Calculated properties

| formula | case | theory | remark | result |
|---|---|---|---|---|
| pair of neutral Al and Ag atoms in vacuum | spin treatment: unrestricted, state: lowest found | scalar-relativistic r2SCAN | - | net number of unpaired spins (0.5 Å apart) 0.00; net number of unpaired spins (0.6 Å apart) 0.00; net number of unpaired spins (0.7 Å apart) 0.00; net number of unpaired spins (0.8 Å apart) 2; net number of unpaired spins (0.9 Å apart) 4; net number of unpaired spins (1 Å apart) 2 |
| an isolated pair of neutral Xe and Pb atoms | lowest electronic state found, spin-unrestricted | scalar-relativistic r2SCAN | - | net number of unpaired spins (2.8 Å apart) 2; net number of unpaired spins (3 Å apart) 2; net number of unpaired spins (3.25 Å apart) 2 |
| an isolated pair of neutral S and Ru atoms | lowest electronic state found, spin-unrestricted | scalar-relativistic r2SCAN | - | net number of unpaired spins (1.3 Å apart) 0.00; net number of unpaired spins (1.4 Å apart) 0.00; net number of unpaired spins (1.5 Å apart) 0.00; net number of unpaired spins (1.6 Å apart) 4; net number of unpaired spins (1.8 Å apart) 4; net number of unpaired spins (2 Å apart) 4 |
| pair of neutral Ca and Pd atoms in vacuum | spin treatment: unrestricted, state: lowest found | scalar-relativistic r2SCAN | spin-contaminated, so the true ground state's may differ | net number of unpaired spins (0.4 Å apart) 0.00; net number of unpaired spins (0.45 Å apart) 0.00 |
| pair of neutral Zr and Mo atoms in vacuum | spin treatment: unrestricted, state: lowest found | scalar-relativistic Hartree-Fock | unlike r2SCAN's | net number of unpaired spins (0.4 Å apart) 2; net number of unpaired spins (0.6 Å apart) 2; net number of unpaired spins (1.5 Å apart) 2; net number of unpaired spins (1.6 Å apart) 2 |
| pair of neutral Se and Os atoms in vacuum | spin treatment: unrestricted, state: lowest found | scalar-relativistic r2SCAN | - | net number of unpaired spins (0.35 Å apart) 2; net number of unpaired spins (0.4 Å apart) 2; net number of unpaired spins (0.45 Å apart) 2; net number of unpaired spins (0.5 Å apart) 2; net number of unpaired spins (0.6 Å apart) 2; net number of unpaired spins (0.7 Å apart) 2 |
| an isolated pair of neutral Li and Ti atoms | lowest electronic state found, spin-unrestricted | scalar-relativistic CCSD(T) | unlike r2SCAN's | net number of unpaired spins (0.125 Å apart) 1; net number of unpaired spins (1.1 Å apart) 1; net number of unpaired spins (1.2 Å apart) 1; net number of unpaired spins (1.3 Å apart) 1 |
| pair of neutral Ag and Au atoms in vacuum | spin treatment: unrestricted, state: lowest found | scalar-relativistic r2SCAN | - | net number of unpaired spins (1.8 Å apart) 0.00; net number of unpaired spins (2 Å apart) 0.00; net number of unpaired spins (2.2 Å apart) 0.00; net number of unpaired spins (2.4 Å apart) 0.00 |